Calculated properties

| compound | space group | system | theory | remark | result |
|---|---|---|---|---|---|
| CSi | P6_3mc | C-site Cl impurity at the basal 90° Shockley partial dislocation with Si core, 4H polytype, Burgers vector 1/3⟨1-100⟩, line along ⟨11-20⟩, glide plane (0001), core structure: glide set, with the double-period reconstruction, one defect per 12.3 Å of line | dielectric-dependent r²SCAN hybrid on r²SCAN geometries | the same calculation in r2SCAN missed its lab check in Si | dislocation binding energy of the defect with charge +3, positive if attractive 1.54 eV |
| WCl6 adsorbate on a tetragonal WSi2(112) slab with Si termination and a pre-existing I adlayer of 4.8 atoms nm⁻² | - | A = 1.24 nm² | rev-vdW-DF2 | this method missed its lab check on clean surfaces; the layer rearranges into a higher form than its reference, and a lower one may exist; an adsorbed state may be short-lived; it binds differently on the clean surface | shift in adsorption energy vs. the clean surface (positive if weaker) 1.78 eV |
| post-reactive complex for BBr3 + AlI3 → BBr2I + AlBrI2 (ligand exchange, gas phase) | - | in the singlet electronic state | PW6B95-D3(BJ)//ωB97X-D3(BJ) | not checked against measurements | enthalpy at 298 K with respect to the infinitely separated reactants -33.0 kJ mol⁻¹ |
| single Al atom adsorbed on the Mo(110) surface at a biaxial tensile strain of 3% | - | - | transition-state theory on r²SCAN+rVV10 | not checked against measurements | hopping rate per path in the easiest direction at 25 °C 15000 s⁻¹; hopping rate per path in the easiest direction at 100 °C 760000 s⁻¹; hopping rate per path in the easiest direction at 250 °C 6.5e+07 s⁻¹; hopping rate per path in the easiest direction at 400 °C 7.6e+08 s⁻¹ |
| sapphire (Al2O3) | - | carbon–vacancy defect pair (C_Al–V_O), spin-polarized, total moment 0 μB at charge state +3 and 1 μB at charge state +2, not the lowest-energy structure but a metastable one at charge state +2 | r²SCAN + one-dimensional multiphonon theory with HSE06 coupling | it has rearranged away from the named sites; one charge is never the lowest (negative U); an unsure charge correction; from an extrapolated curve; other routes probably dominate; such values missed their lab check badly, and real capture can be far faster | σ_n(T = 300 K) for direct multiphonon capture of an electron at a defect of charge +3 4.7e-21 cm² |
| Ge4Se3S | P-1 | interstitial Co, an ordered alloy, with the pure elements as reservoirs | r²SCAN+rVV10 with HSE06 band edges | a lower state may be missing; not checked against measurements | defect formation energy with E_F halfway between the VBM and CBM 1.00 eV; defect charge state q (E_F at midgap) 1 e |
| am-SiO2 with a surface F concentration of 4.1 at./nm² | - | surface Si atom (bonded to 3 O, and to O of the adsorbate; 3.3 Å below the adsorbate-free surface's top heavy atom) beside adsorbed atomic O, surface concentration Γ = 0.69 nm⁻² | PBEsol ΔSCF on r²SCAN+rVV10 geometries | its lab check passed, but had no case like this; one small patch, and a learned potential made the glass; the surface is metastable, as it has a lower form; a bond of the surface opens | Si 2p3/2 BE (vs. E_vac of the adsorbate-free surface, one-point calibration to experiment) 109.07 eV; E_B(Si 2p3/2) − E_B(substrate Si 2p3/2) -0.18 eV |
| Si0.5Ge0.5(100)-(2×1), with one F on each dimer atom | - | etch step (*Ge)(*Si)GeF2 + HF(g) → (*Si)GeF3 + *GeH (HF breaking the Ge-Ge back bond; once the site has reacted with 1 F2), at the Ge that starts bonded to F at 1.72, F at 1.78, Si at 2.40 and Ge at 2.43 Å, whose 2.43 Å bond breaks, 1.22 nm² cell | HSE06-D3(BJ)//r²SCAN+rVV10 | its k-points omit Γ, so the gap may be too wide; one random arrangement of the alloy | theoretical E_g of the thin slab before reaction, surface states included 1.91 eV; pre-reaction highest occupied energy level of the slab with respect to vacuum -7.39 eV; position of the slab's lowest empty level prior to reaction, with the vacuum level set to zero -5.48 eV; theoretical HOMO–LUMO gap of the thin slab at the transition state, including surface states 1.69 eV; theoretical energy gap E_g of the thin slab with its surface states after reaction, before product desorption 2.03 eV |
| bare NiSi (010) substrate (Pnma axes, b < a, c) | - | C atom (bonded to N and 3 C) of intact adsorbed tBuNH2, surface concentration Γ = 0.89 nm⁻² | r²SCAN ΔSCF on r²SCAN+rVV10 geometries | not checked against measurements; the thin slab distorts; the surface is metastable, as it has a lower form; the hole is probably overscreened in this small cell | core-level C 1s binding-energy shift (relative to C bonded to N and 3 C in gaseous tBuNH2, after adding the adsorbate-free surface's work function) 0.27 eV; final-state (screening) part of the C 1s shift (relative to C bonded to N and 3 C in gaseous tBuNH2, after adding the adsorbate-free surface's work function) -1.95 eV |
| single Cr adatom at a close-packed step on the Au(100) surface | - | - | transition-state theory on PBEsol with r²SCAN+rVV10's prefactor | the same calculation in r2SCAN+rVV10 missed its lab check on barriers | Γ_hop per path for step descent at 25 °C 3.4e-05 s⁻¹; Γ_hop per path for step descent at 100 °C 0.092 s⁻¹; Γ_hop per path for step descent at 250 °C 770 s⁻¹; Γ_hop per path for step descent at 400 °C 110000 s⁻¹ |
| zinc-blende AsGa | - | silicon–vacancy defect pair (Si_As–V_As), +1 charge state, S = 1/2, symmetry close to Cs | r²SCAN on HSE06 geometries | this charge is never the stable one | sum of As atomic spin populations 0.25 electrons; sum of Ga atomic spin populations 0.74 electrons; sum of Si atomic spin populations 0.00 electrons |
| SiO2-capped Si0.5Ge0.5(001) pseudomorphically strained to silicon | - | Si atom (bonded to 2 O at 1.65 to 1.66 Å and 2 Si at 2.30 to 2.32 Å; 2.5 Å from the defect's centre; 0.8 Å into the Si0.5Ge0.5 from the interface) at interstitial H (charge -1; 3.3 Å into the Si0.5Ge0.5 from the interface) in a stack | HSE | one small model of the interface; the alloy is an ordered stand-in | net charge on Si from ground-state IAO population analysis 1.00 e |
| gas-phase dissociative ionization e⁻ + SnCl3(OEt) → SnCl3⁺ + OEt + 2 e⁻ | - | - | CCSD(T)//ωB97X-D3(BJ) | not checked against measurements; a structure keeps a stray imaginary mode | thermodynamic threshold (T = 0 K) 11.89 eV |
| bare Ir(111) surface | - | ordered monolayer of the alcohol C4H10O (R-OH → RO* + ½ H2, R = butyl), areal density 4.49 nm⁻², 2-molecule supercell | BEEF-vdW on rev-vdW-DF2 geometries | not checked against measurements | substrate work function before coating 5.72 eV |
| Zr(cyclo[C(CH3)CHCCHCH])(MeCp) adsorbed on Al-terminated D023-ZrAl3(110) | - | - | RPBE//rev-vdW-DF2 | the same calculation in rev-vdW-DF2 missed its lab check; an adsorbate's ring lies on the surface, and has nearly left its metal | formation energy E_f with respect to solid zirconium and gaseous CH4 and H2 12.54 eV |
| MgCp2 adsorbed on Si(100)-(2×1), with one F on each dimer atom | - | intact molecule, surface coverage 0.85 nm^-2 | r²SCAN+rVV10 | not checked against measurements | adsorption energy, negative when adsorption is favourable -0.41 eV |